Calculated properties

Zr2Co3Sn2 (space group P-4m2, #115) by r2SCAN meta-GGA (remark: the magnetic order is undecided) → magnetization M 0.00 Bohr magnetons per atom
magnesium indium telluride (space group I-4, #82) by r2SCAN meta-GGA → r2SCAN electronic dielectric constant 7.54
germanium dioxide (space group I4/m, #87) by HSE06 hybrid DFT → computed band gap Eg 5.05 eV [measured: GeO2 (rutile, P42/mnm): optical gap 5.35 eV (direct-allowed transition)]
Sc2Au2In (space group P42/mnm) by r2SCAN meta-GGA → mass density 9.84 g/cm^3, formation energy ΔEcp relative to the most competing phases -35 meV atom⁻¹, atomisation energy per atom 4.29 eV atom⁻¹, total density of states (TDOS) at EF 0.57 per eV per atom